crystal & symmetry & functional & result \\
\hline
SrTiTeO$_{6}$ & P312 & r2SCAN + SOC & valence-band spin-splitting energy 2 meV; spin splitting of the conduction band 0.00 meV \\
Ti$_{2}$FePtSb$_{2}$ & I-42d & r2SCAN + SOC & valence-band spin-splitting energy 0.00 meV; spin splitting of the conduction band 0.00 meV \\
K2NaInCl6 & P21/c & r2SCAN + SOC & valence-band spin-splitting energy 0.00 meV; valence-band spin-splitting coefficient α 0.00 eV Å; spin splitting of the conduction band 0.00 meV; spin-splitting coefficient α for conduction electrons 0.00 eV Å \\
KLiSeF6 & P312 & r2SCAN + SOC & valence-band spin-splitting energy 3 meV; spin splitting of the conduction band 0.00 meV; spin-splitting coefficient α for conduction electrons 0.08 eV Å \\